r2SCAN on HSE06 geometries run on monoclinic HfO2, pair made of a Sr dopant on a Hf site and Cu at an interstitial site (Sr_Hf–Cu_i), charge 0, spin 1/2, about C1 symmetry, nucleus: Sr with 7 O at 2.27 to 2.48 Å, part of the defect, 3.04 Å from the atom with the most spin finished: quadrupole coupling eQVzz/h of ⁸⁷Sr = 50.1 MHz, net spin on the atom (in its Voronoi cell) = -0.001 electrons
DFT-HSE06 run on tetragonal SrTiO3 (space group I4/mcm), Zn on Ti's site, charge -1, spin 1/2, about C1 symmetry, nucleus: Sr with 12 O at 2.51 to 2.97 Å, 2.51 Å from the atom with the most spin (remark: this charge is never the stable one; some of the distortion may be the host's own) finished: quadrupole coupling eQVzz/h of ⁸⁷Sr = -21.3 MHz, field-gradient asymmetry η = 0.40, net spin on the atom (in its Voronoi cell) = -0.004 electrons, net s spin on the atom (in its PAW sphere) = -0.003 electrons, net d spin on the atom (in its PAW sphere) = -0.003 electrons